[r²SCAN] Mn2Sc2O7 [Fd-3m]: formation energy = -2.87 eV/atom